With PBEsol, we obtain for Sc3Sb2Te (space group P63/mmc) (uniaxially strained by +2% along [1-100]) a theoretical band gap of 0.00 eV.

Calculations on SrMgSCl2 (space group P2/m) with rev-vdW-DF2 yield a volume of 25.2 Å³/atom.